First-principles data

At the scalar-relativistic r²SCAN level, an isolated pair of neutral Na atoms (lowest electronic state found, spin-unrestricted) shows a S² expectation value at an internuclear distance of 2.4 Å of 0.00 and a S² expectation value at an internuclear distance of 2.6 Å of 0.00.
According to scalar-relativistic r²SCAN, the lithium–thallium neutral-atom pair in isolation (lowest electronic state found, spin-unrestricted) has a S² expectation value at an internuclear distance of 0.125 Å of 2.01, a S² expectation value at an internuclear distance of 0.15 Å of 2.01, a S² expectation value at an internuclear distance of 0.2 Å of 2.01, a S² expectation value at an internuclear distance of 0.25 Å of 2.01, a S² expectation value at an internuclear distance of 0.3 Å of 2.01 and a S² expectation value at an internuclear distance of 0.35 Å of 2.01.
At the scalar-relativistic r²SCAN level, the vanadium–ruthenium neutral-atom pair in isolation (lowest electronic state found, spin-unrestricted) shows a S² expectation value at an internuclear distance of 1.2 Å of 0.83, a S² expectation value at an internuclear distance of 1.3 Å of 0.77, a S² expectation value at an internuclear distance of 1.4 Å of 0.95, a S² expectation value at an internuclear distance of 1.5 Å of 0.91, a S² expectation value at an internuclear distance of 1.6 Å of 0.87 and a S² expectation value at an internuclear distance of 1.8 Å of 1.08.
At the scalar-relativistic r²SCAN level, the zirconium–tantalum neutral-atom pair in isolation (lowest electronic state found, spin-unrestricted) shows a S² expectation value at an internuclear distance of 1.4 Å of 0.75, a S² expectation value at an internuclear distance of 1.5 Å of 0.75, a S² expectation value at an internuclear distance of 1.6 Å of 0.75, a S² expectation value at an internuclear distance of 1.8 Å of 1.77 and a S² expectation value at an internuclear distance of 2 Å of 1.77.
According to scalar-relativistic r²SCAN, an isolated pair of neutral Zr and Os atoms (lowest electronic state found, spin-unrestricted) has a S² expectation value at an internuclear distance of 0.35 Å of 0.00, a S² expectation value at an internuclear distance of 0.4 Å of 2.01, a S² expectation value at an internuclear distance of 0.45 Å of 2.01, a S² expectation value at an internuclear distance of 0.5 Å of 2.01, a S² expectation value at an internuclear distance of 0.6 Å of 2.01 and a S² expectation value at an internuclear distance of 0.7 Å of 2.00.
According to scalar-relativistic r²SCAN, the Cl–Cl pair (neutral atoms, isolated) (lowest electronic state found, spin-unrestricted) has a S² expectation value at an internuclear distance of 1.6 Å of 0.00, a S² expectation value at an internuclear distance of 1.8 Å of 0.00 and a S² expectation value at an internuclear distance of 2 Å of 0.00.
According to scalar-relativistic r²SCAN, an isolated pair of neutral F and K atoms (lowest electronic state found, spin-unrestricted) has a S² expectation value at an internuclear distance of 0.125 Å of 1.00, a S² expectation value at an internuclear distance of 0.15 Å of 1.00, a S² expectation value at an internuclear distance of 0.2 Å of 1.00, a S² expectation value at an internuclear distance of 0.25 Å of 1.00, a S² expectation value at an internuclear distance of 0.3 Å of 1.00 and a S² expectation value at an internuclear distance of 0.35 Å of 1.00.
According to scalar-relativistic r²SCAN, the beryllium–hafnium neutral-atom pair in isolation (lowest electronic state found, spin-unrestricted) has a S² expectation value at an internuclear distance of 1 Å of 0.00, a S² expectation value at an internuclear distance of 1.1 Å of 0.00, a S² expectation value at an internuclear distance of 1.2 Å of 0.00, a S² expectation value at an internuclear distance of 1.3 Å of 0.00, a S² expectation value at an internuclear distance of 1.4 Å of 0.00 and a S² expectation value at an internuclear distance of 1.5 Å of 0.00.
At the scalar-relativistic r²SCAN level, the lithium–tungsten neutral-atom pair in isolation (lowest electronic state found, spin-unrestricted) shows a S² expectation value at an internuclear distance of 1.5 Å of 0.88, a S² expectation value at an internuclear distance of 1.6 Å of 8.82, a S² expectation value at an internuclear distance of 1.8 Å of 8.82, a S² expectation value at an internuclear distance of 2 Å of 8.82 and a S² expectation value at an internuclear distance of 2.2 Å of 8.82.
At the scalar-relativistic r²SCAN level, the helium–germanium neutral-atom pair in isolation (lowest electronic state found, spin-unrestricted) shows a S² expectation value at an internuclear distance of 0.07 Å of 2.01, a S² expectation value at an internuclear distance of 0.1 Å of 2.01, a S² expectation value at an internuclear distance of 0.125 Å of 2.01, a S² expectation value at an internuclear distance of 0.15 Å of 2.01, a S² expectation value at an internuclear distance of 0.2 Å of 2.01 and a S² expectation value at an internuclear distance of 0.25 Å of 2.01.
At the scalar-relativistic r²SCAN level, the chlorine–calcium neutral-atom pair in isolation (lowest electronic state found, spin-unrestricted) shows a S² expectation value at an internuclear distance of 1 Å of 3.75, a S² expectation value at an internuclear distance of 1.1 Å of 0.76, a S² expectation value at an internuclear distance of 1.2 Å of 0.76, a S² expectation value at an internuclear distance of 1.3 Å of 0.77, a S² expectation value at an internuclear distance of 1.4 Å of 0.75 and a S² expectation value at an internuclear distance of 1.5 Å of 0.75.
According to scalar-relativistic r²SCAN, the argon–barium neutral-atom pair in isolation (lowest electronic state found, spin-unrestricted) has a S² expectation value at an internuclear distance of 1.2 Å of 6.01, a S² expectation value at an internuclear distance of 1.3 Å of 1.00, a S² expectation value at an internuclear distance of 1.4 Å of 2.00, a S² expectation value at an internuclear distance of 1.5 Å of 2.00, a S² expectation value at an internuclear distance of 1.6 Å of 0.00 and a S² expectation value at an internuclear distance of 1.8 Å of 0.00.